W5Ag (Cmmm), (100) surface, 9.1 Å film | mBEEF (remark: doubtful: it includes the strain energy of another functional's geometry) | surface energy σ 2.6 J m⁻²
barium vanadium fluoride (BaVF₆) (R3̄m), (112̄0) slab, 7.4 Å thick | MACE-MPA-0+D3(BJ) (machine-learned potential) | surface energy σ 0.4 J m⁻²
InGa2AsSb2 (Imm2), (100) surface, 8.6 Å film | PBEsol+D3(BJ) (remark: doubtful: it includes the strain energy of another functional's geometry) | surface energy σ 0.8 J m⁻²
intermetallic MnPd₁₀ (C2/m), (001) slab, 17.7 Å thick | GAM (remark: doubtful: it includes the strain energy of another functional's geometry) | surface energy σ 2.2 J m⁻²
gallium aluminum nitride (GaAl₂N₃) (Cc), (010) slab, 4.7 Å thick | SevenNet-0 (machine-learned potential) | surface energy σ 1.9 J m⁻²
intermetallic Nb₄V₂Mo₃ (P3̄m1), (112̄0) slab, 6.7 Å thick | HSE06 hybrid DFT (remark: doubtful: it includes the strain energy of another functional's geometry) | surface energy σ 2.8 J m⁻²
intermetallic V₃Mo (Cmcm), (110) slab, 14.6 Å thick | DFT (PBEsol) | surface energy σ 3.1 J m⁻²
intermetallic Sr₂Ag₂In (C2/c), (100) slab, 10.2 Å thick | PET-MAD-S 1.6 (machine-learned potential) | surface energy σ 0.6 J m⁻²
intermetallic ScPtNiGa (P6₃mc), (101̄0) slab, 14.4 Å thick | HSEsol (remark: doubtful: it includes the strain energy of another functional's geometry) | surface energy σ 2.1 J m⁻²
LaVO4 (P4/nbm), (100) surface, 11.5 Å film | MS-B86bl (remark: doubtful: it includes the strain energy of another functional's geometry) | surface energy σ 0.2 J m⁻²
ordered ZnS₀.₇₅Te₀.₂₅ (R3m), (112̄0) slab, 5.9 Å thick | DFT (PBEsol) | surface energy σ 0.4 J m⁻²
intermetallic Co₃Pt (I4/mmm), (100) slab, 9.0 Å thick | MEAM (force field) | surface energy σ 2.3 J m⁻²